First-principles data

formula	system	theory	remark	ground-state QTAIM charge of Ir [e]	net Bader charge of the core-ionized iridium atom, core-hole charge included [e]	spread of initial-state Ir 4f7/2 binding-energy shifts over like sites (maximum minus minimum) [eV]
Ir(111)-(2×2)-O (θ = 1/4, fcc sites)	surface Ir atom (bonded to 9 Ir, and to F of the adsorbate; 1.2 Å below the adsorbate-free surface's top heavy atom; one of 2 alike) beside intact adsorbed WF6, adsorption density 0.98 nm⁻²	r²SCAN on r²SCAN+rVV10 geometries	partly dissociated, with a bond stretched by over 18%; a bond of the surface opens	0.24	0.07	0.23